Calculated properties

## β-Si$_3$N$_4$, Zn$_\text{Si}$, charge -1, spin 1/2, about Cs symmetry, nucleus: N with 3 Si at 1.73 to 1.77 Å, 2.85 Å from the atom with the most spin, mean of 2 alike
DFT-HSE06 results
a$_{iso}$(¹⁴N): 4.99 MHz
dipolar hyperfine coupling T of ¹⁴N (A∥ = A$_{iso}$ + 2T): 4.13 MHz
quadrupolar coupling constant C$_Q$ for nitrogen-14: -1.65 MHz
asymmetry parameter of the electric-field-gradient (EFG) tensor: 0.09
integrated spin magnetization in the atom's Voronoi volume: 0.070 electrons
local s-channel spin population (PAW-sphere projection): 0.003 electrons